{"formula": "iron–oxygen vacancy pair (Fe on the Ti site) located at the 180° (100) domain boundary in tetragonal BaTiO3", "case": "ab plane clamped to a SrTiO3 substrate, net defect charge +1, positions (0.5, 0.5, 0.5) and (0, 0.5, 0.5) in the non-polar parent unit cell, 65 Å² of wall per defect pair, wall kept flat as it moves", "xc": "r2SCAN+rVV10", "remark": "not checked against measurements", "barrier for the same area of wall without the defect [eV]": 0.321}
{"formula": "Al substituting for Hf at the 180° domain wall on (010) in ferroelectric orthorhombic (Pca2_1) HfO2", "case": "tetragonal pattern preserved, polar layers aligned, ε = +1% biaxial ⊥ polar axis, q = -1, site (0, 0, 0) in the non-polar parent cell, 53 Å² of wall per defect, O kept within its cation tetrahedron during wall motion", "xc": "HSE06 on r2SCAN+rVV10 geometries", "remark": "not checked against measurements", "barrier for the same area of wall without the defect [eV]": 0.318}